{"compound": "cubic diamond (C)", "system": "substitutional Au impurity", "method": "r2SCAN with HSE06 band edges", "ZPL of the conduction-band-to-defect transition (initial charge state +1) [eV]": 3.44, "E_rel (e⁻ capture at q = +1) [eV]": 0.13, "mean phonon energy ħω for electron capture at q = +1 [meV]": 116, "lower bound on the HR factor for electron capture at charge +1": 1.1, "classical barrier for nonradiative electron capture in the +1 charge state [eV]": 20.82, "full width at half maximum of the emission band at 300 K for electron capture at charge +1 [eV]": 0.29}
{"compound": "alpha-GaN", "system": "N-on-Ga antisite defect, charge +3, spin 1/2, about Cs symmetry, nucleus: Ga with 4 N at 1.92 to 1.95 Å, 1.92 Å from the atom with the most spin, mean of 2 alike", "method": "HSE06", "⁶⁹Ga nuclear quadrupole coupling eQV_zz/h [MHz]": -10.4, "quadrupolar asymmetry parameter ηQ": 0.39, "site spin magnetisation (Voronoi-cell integration) [electrons]": -0.004, "local s-channel spin population (PAW-sphere projection) [electrons]": -0.006, "p-projected spin magnetization within the atom's PAW sphere [electrons]": -0.011, "d contribution to the site's PAW-sphere spin magnetisation [electrons]": 0.010}
{"compound": "the reaction SiCl3F* → SiCl2F* + Cl* on Si-terminated NiSi2(111)", "method": "optB88-vdW//rev-vdW-DF2", "remark": "the same calculation in rev-vdW-DF2 missed its lab check", "activation energy from the adsorbed reactant [eV]": 0.74, "saddle-point energy with respect to the gaseous reactant [eV]": 0.24}
{"compound": "Si dangling bond with three C neighbors and an added O atom near the polar 4H-SiC/SiO2 interface", "system": "0.8 Å into the 4H-SiC from interface 1, the Si face, (0001), of 4H-SiC against SiO2", "method": "r2SCAN", "remark": "one site in one model; a lower structure may be missing; the passivant also bonds to other atoms; the defect moves or rebonds away from this site; the same calculation in HSE06 missed its lab check", "defect level (+1/-1) above EV of 4H-SiC [eV]": 0.08}
{"compound": "Au", "space_group": "Fm-3m, No. 225", "system": "unsupported 0.24-nm-thick nanosheet with (111) faces, made, 1 atomic layer", "method": "r2SCAN", "density of states at the Fermi level [states/(eV atom)]": 0.238}
{"compound": "the reaction SiCl2N(C(CH3)(NCH3))(CH3)* → Me-amd* + SiCl2* on Ru/Si-terminated CsCl-type RuSi(110)", "system": "Me-amd: N,N'-dimethylacetamidinate", "method": "RPBE//rev-vdW-DF2", "activation energy from the adsorbed reactant [eV]": 0.50}
{"compound": "TiHF3_ad → TiF3_ad + H_ad on Al-terminated γ-TiAl (110)", "method": "RPBE//rev-vdW-DF2", "remark": "this method puts whole depositions too far uphill; may include the slab's own magnetism", "energy change of the surface reaction, each species adsorbed on its own [eV]": 0.10}
{"compound": "AgSnY", "space_group": "P63mc, No. 186", "system": "r2SCAN structure", "method": "HSE06 + Boltzmann transport with a constant mean free path", "remark": "not checked against measurements", "orbital magnetoresistance with the field perpendicular to the current (three-axis average, field × mean free path = 100 T nm) [%]": 1.3, "orbital magnetoresistance with the field perpendicular to the current (three-axis average, field × mean free path = 1000 T nm) [%]": 91, "longitudinal orbital MR ratio [ρ(B) − ρ(0)]/ρ(0) at Bℓ = 100 T nm, three-axis mean [%]": 0.20, "longitudinal orbital MR ratio [ρ(B) − ρ(0)]/ρ(0) at Bℓ = 1000 T nm, three-axis mean [%]": 6.2}
{"compound": "bond scission in a free SnH2(OH) molecule to form SnH2 and OH", "method": "PBE0-D3(BJ)//ωB97X-D3(BJ)", "remark": "not checked against measurements", "ΔE_diss(0 K) [eV]": 2.72}
{"compound": "amorphous HfO2/amorphous InGaZnO4 heterostructure", "system": "interstitial H (charge +1; 0.5 Å into the amorphous HfO2 from the interface; nearest its centre are H at 0.0 Å, O at 1.0 Å and O at 2.2 Å) in a stack", "method": "PBEsol on HSE06 geometries", "remark": "atoms' shifts narrowly missed their lab check; one small model of the interface", "defect-induced O 1s BE shift without final-state effects (one atom 3.3 Å from the defect center, higher signed value of the 2 site types there) [eV]": 0.37, "initial-state ΔBE(O 1s) due to the defect (single atom, lower ΔBE of 2 site types 3.5 Å from defect center) [eV]": 0.13, "defect-induced O 1s BE shift without final-state effects (one atom 3.5 Å from the defect center, higher signed value of the 2 site types there) [eV]": 0.19, "defect-induced initial-state Hf 4f core-level shift for one atom 3.6 Å from the defect center [eV]": 0.20}
{"compound": "the gas-phase reaction GaMe2F → GaMeF + Me", "method": "ωB97M(2)//PBE0-D3(BJ)", "remark": "not checked against measurements", "bond strength as the dissociation enthalpy at T = 298 K [kJ/mol]": 318.9}
{"compound": "α-AlF3", "system": "substitutional C impurity at the F site", "method": "r2SCAN with HSE06 band edges", "remark": "such peaks were too low in GaN", "emission peak energy for radiative electron capture in charge state +1 [eV]": 3.15}
{"compound": "Al3Ni2", "space_group": "P-3m1, No. 164", "system": "Ni self-interstitial, in an open site, not as a dumbbell, lowest such form found", "method": "RPBE + dilute-defect thermodynamics with r2SCAN vibrations", "remark": "not checked against measurements", "log₁₀ of the thermal-equilibrium defect concentration per lattice site at 400 °C at exact stoichiometry": -3.9, "log10 of the equilibrium defect concentration per lattice site at 400 °C with 0.2 at.% excess Al": -4.8, "log10 of the equilibrium defect concentration per lattice site at 400 °C with 0.2 at.% excess Ni": -2.5}
{"compound": "decomposition of chemisorbed or physisorbed HCHO to surface-bound CH2 and O on Al/Sc-terminated Al3Sc(111)", "method": "harmonic transition-state theory on RPBE//rev-vdW-DF2", "lg(k_fwd/s⁻¹) at 200 °C": 6.2, "lg(k_fwd/s⁻¹) at 300 °C": 7.5, "lg(k_fwd/s⁻¹) at 400 °C": 8.4, "log10 kb (s⁻¹ per site, unit coverages) at 300 °C": -8.8, "log10 of the reactive sticking probability at 300 °C": 0.0}
{"compound": "H-terminated Si(001)-(2×1) with one subsurface C atom directly below the reaction site", "system": "reaction SiCl2(g) + H* → SiHCl2* (insertion in a surface bond) at a surface Si atom, 2.36 nm² cell", "method": "r2SCAN+rVV10", "remark": "not checked against measurements", "adsorption energy prior to reaction, negative for binding [eV]": -0.57, "overall reaction energy, from the separated reactants to the product [eV]": -1.94}
{"compound": "reaction Ti(N(CH3)2)2Cl2* + SiH3* → Ti(N(CH3)2)2Cl* + SiH3Cl* on Si-terminated C54-TiSi2(111)", "method": "r2SCAN+rVV10//rev-vdW-DF2", "remark": "the same calculation in rev-vdW-DF2 missed its lab check", "activation barrier from reactants adsorbed at infinite separation [eV]": 1.26}
{"compound": "AlN", "space_group": "P63mc", "system": "ordered alloy with In on 1 of 8 Al sites, wurtzite structure, neutral Al7InN8 cell of symmetry P3m1, in shear on (10-10) along [-12-10], other stresses relaxed", "method": "r2SCAN", "shear stress based on instantaneous area at a shear strain γ of 1.4% [GPa]": 1.67, "shear stress based on instantaneous area at a shear strain γ of 3.5% [GPa]": 4.14, "shear stress based on instantaneous area at a shear strain γ of 7% [GPa]": 8.05, "shear stress based on instantaneous area at a shear strain γ of 10.5% [GPa]": 11.5, "shear stress based on instantaneous area at a shear strain γ of 14% [GPa]": 14.4, "shear stress based on instantaneous area at a shear strain γ of 17.5% [GPa]": 16.6}
{"compound": "gaseous (diisopropylamino)silane (SiH3(NiPr2))", "system": "C atom (bonded to H, N and 2 C; one of 2 alike), isolated molecule", "method": "r2SCAN ΔSCF on r2SCAN+rVV10 geometries", "C 1s binding energy (referenced to the vacuum level, calibrated to one measured line) [eV]": 291.32, "C 1s chemical shift referenced to the carbon atom bonded to 4 H in the free CH4 molecule [eV]": 0.48, "initial-state contribution to the C 1s core-level shift relative to C bonded to 4 H in gas-phase CH4 [eV]": 1.58, "screening term in ΔEB(C 1s) relative to C bound to 4 H in CH4(g) [eV]": -1.10}
{"compound": "gaseous CuBr2", "method": "PBE0-D3(BJ)", "μ [D]": 0.00, "HOMO energy, E_HOMO [eV]": -8.28, "theoretical ΔE_HOMO-LUMO [eV]": 2.41, "zero-point correction [kJ/mol]": 4.5, "standard molar entropy S°_m(298 K) [J/(mol K)]": 302, "strongest IR band position (harmonic) [cm⁻¹]": 400}
{"compound": "the intermediate in the aqueous cleavage of the Si-Cl bond of Si(OH)3-Cl by acid hydrolysis with H3O⁺", "system": "3 further explicit waters, etchant at 1 mol/L, associative path; at this point: adduct", "method": "ωB97M-V/SMD//B3LYP-D4", "Si–Cl(leaving group) Wiberg bond index": 0.58, "q_IAO(central Si) [e]": 1.79, "IAO partial charge of the leaving chlorine atom [e]": -0.55}
{"compound": "splitting of surface-bound BOC(CH3)(CHC(CH3)(O)) into surface-bound acac and one B adatom on the (0001) face of Ru", "system": "acac: acetylacetonate", "method": "harmonic transition-state theory on rev-vdW-DF2", "remark": "this method missed its lab check on barriers", "lg(k_fwd/s⁻¹) at 200 °C": 0.0, "lg(k_fwd/s⁻¹) at 300 °C": 2.3, "lg(k_fwd/s⁻¹) at 400 °C": 3.9, "log10 kb (s⁻¹ per site, unit coverages) at 300 °C": 6.9}
{"compound": "SiMe3F adsorbed on amorphous SiO2 with 4.1 OH per nm²", "system": "coverage 0.69 per nm², intact", "method": "ωB97M-V//r2SCAN+rVV10", "remark": "the same calculation in r2SCAN+rVV10 missed its lab check; one small patch, and a learned potential made the glass; the surface is metastable, as it has a lower form", "adsorption energy (negative if bound) [eV]": -0.90}
{"compound": "Zr–O bond scission in Zr(OH)2F-OZr(OH)3, a molecular model of ZrO2, via acidic hydrolysis with H3O⁺ in water", "system": "3 further explicit waters, etchant at 1 mol/L, hydrolysis", "method": "LC-ωPBE-D3(BJ)/SMD//B3LYP-D4", "remark": "this method missed its lab check; the change with temperature is unreliable; the metal has fewer neighbors than in many solids, so may react far more easily than its film; the metal may hold too few waters; ωB97M-V's barriers on metals are below measured ones; forms with a further bridge, which can be much lower, were left out", "log10 of the per-bond transition state theory rate in s⁻¹ at 80 °C in 1 M etchant": 3.9, "log10 of the per-bond transition state theory rate in s⁻¹ at 160 °C in 1 M etchant": 5.4}
{"compound": "initially clean amorphous HfO2 with 7.5 O atoms per nm² replaced by S", "system": "reaction O(surface) + 1/2 S2(g) → S(surface) + 1/2 O2(g), 1.20 nm² cell", "method": "HSE06//r2SCAN+rVV10", "remark": "not checked against measurements; a rebuilt layer, which a real surface needn't reach; one patch of a glass that a learned potential made; the slab may be too thin", "ΔEr averaged over coverage from 0 to this value [eV]": 2.01}
{"compound": "cleavage of the SbF–Cl bond in gas-phase SbFCl", "method": "CCSD(T)//ωB97X-D3(BJ)", "remark": "not checked against measurements", "ΔE_diss(0 K) [eV]": 3.26}
{"compound": "pristine MgO(100)", "system": "F atom (bonded to W; one of 2 alike) of intact adsorbed WF6, coverage 0.71 per nm²", "method": "r2SCAN ΔSCF on r2SCAN+rVV10 geometries", "remark": "not checked against measurements; a bond of the surface opens", "F 1s initial-state shift vs. W-bound F in WF6(g) [eV]": -2.16}
{"compound": "3C-GaP", "system": "Si interstitial, charge +2, no free-carrier scattering, 1e20 defects/cm³", "method": "PBEsol (partly with r2SCAN force constants) + T-matrix and Boltzmann transport", "remark": "the same calculation in r2SCAN missed its lab check on dopants that give free carriers; the defect's scattering is probably a little low; from a small supercell, whose images affect the defect strongly", "average inverse phonon lifetime due to defects at 0.5 THz [ns⁻¹]": 0.0060, "average inverse phonon lifetime due to defects at 1 THz [ns⁻¹]": 0.12, "average inverse phonon lifetime due to defects at 1.5 THz [ns⁻¹]": 1.2, "average inverse phonon lifetime due to defects at 2 THz [ns⁻¹]": 12, "average inverse phonon lifetime due to defects at 3 THz [ns⁻¹]": 85}
{"compound": "In-Ga-Zn oxide (amorphous, 3:1:1 metal atomic ratio)", "system": "Zn atom (bonded to 4 O; 2.89 Å from the defect) at interstitial H (charge -1; as H on metal; nearest metals In at 1.9 Å, In at 2.0 Å, In at 2.7 Å, Zn at 2.9 Å and In at 3.2 Å)", "method": "HSE06 on r2SCAN geometries", "remark": "such values missed their lab check; a learned potential made the glass; usually not the lowest form at this charge; includes a lasting rearrangement of the glass", "⁶⁷Zn NQCC (C_Q) [MHz]": 16.5}
{"compound": "the Σ19 (331)[1-10] symmetric tilt grain boundary in rock-salt HfN", "method": "r2SCAN", "remark": "not checked against measurements", "Griffith work of fracture to the crystal's plain, relaxed surfaces [J/m^2]": 3.17, "work of cohesion of the perfect crystal across the grain-boundary planes [J/m^2]": 5.06}
{"compound": "wurtzite ZnO with Na on 8.33% of the cation sites and Y on 8.33% of the cation sites", "system": "stress-free, one quasi-random Zn40Na4Y4O48 cell", "method": "r2SCAN+rVV10", "remark": "not checked against measurements", "static dielectric constant perpendicular to c at fixed strain": 9.14, "static dielectric constant parallel to c at constant strain, ε∥^S": 11.32}
{"compound": "gas-phase ion-pair formation e⁻ + 2-C4F8 → CF3CFCF⁺ (rearranged) + CF3⁻ + e⁻", "system": "parent molecule: (E)-octafluoro-2-butene", "method": "PBE0-D3(BJ)//ωB97X-D3(BJ)", "remark": "not checked against measurements", "thermodynamic threshold energy at 0 K [eV]": 10.03}
{"compound": "N4Si3", "space_group": "P63/m, No. 176", "system": "β-Si3N4-type structure, in shear on (11-20) along [0001], other stresses relaxed", "method": "r2SCAN", "shear stress based on instantaneous area at a shear strain γ of 21% [GPa]": 20.4, "shear stress based on instantaneous area at a shear strain γ of 24.5% [GPa]": 22.7, "shear stress based on instantaneous area at a shear strain γ of 26.2% [GPa]": 23.6, "shear stress based on instantaneous area at a shear strain γ of 28% [GPa]": 23.8}